Calculated properties

* SrAl4S7 (space group Pmn21): r2SCAN ⟨V$_{Bader}$⟩(Sr) 22.9 Å3, ⟨V$_{Bader}$⟩(Al) 5.1 Å3, ⟨V$_{Bader}$⟩(S) 33.5 Å3
* Ru2 Ta1 Y1 (space group Fm$\bar{3}$m): r2SCAN ⟨V$_{Bader}$⟩(Y) 12.5 Å3, ⟨V$_{Bader}$⟩(Ta) 15.5 Å3, ⟨V$_{Bader}$⟩(Ru) 20.5 Å3
* Mn4 Mo1 Zr1 (space group F$\bar{4}$3m): r2SCAN ⟨V$_{Bader}$⟩(Zr) 14.3 Å3, ⟨V$_{Bader}$⟩(Mo) 20.0 Å3, ⟨V$_{Bader}$⟩(Mn) 14.2 Å3
* Bi2 Cl9 Tl3 (space group P321): r²SCAN+rVV10 ⟨V$_{Bader}$⟩(Tl) 35.0 Å3, ⟨V$_{Bader}$⟩(Bi) 19.7 Å3, ⟨V$_{Bader}$⟩(Cl) 32.6 Å3